First-principles data

formula  system  theory  ¹⁴N NQCC [MHz]  ∫(ρ↑ − ρ↓) dV over the atom's Voronoi cell [electrons]
AlN  C_N–Zr_Al pair, charge -1, spin 1/2, about Cs symmetry, nucleus: N with 4 Al at 1.89 to 1.91 Å, 3.52 Å from the atom with the most spin  r²SCAN on HSE06 geometries  -0.16  0.021